With r2SCAN+rVV10, we obtain for Al4 Ca2 Ga3 Pd1 (P-4m2) a volume of 19.3 Å³/atom.
With HSE06, we obtain for Al4 Co1 Ir2 Ni1 (P4/mmm) a density of states within about 0.2 eV of the Fermi level of 0.228 states/eV per atom.